Simulation summary

[r2SCAN meta-GGA] Pb₂GeSn (space group Pmm2, No. 25), pressurized to 1.5 GPa: N(E) within ~0.2 eV of EF = 0.207 states/eV per atom
[ωB97X] CdI2-type silicon disulfide, +1% [112̄0] uniaxial strain: calculated E_gap = 6.8 eV